Computed values

1. 4H-zinc monosulfide (space group P63mc, #186), uniaxial strain ∥ [0001]: +0.5%: LDA energy relative to the unstrained cell 0.164 meV/atom, uniaxial stress, positive in tension 0.667 GPa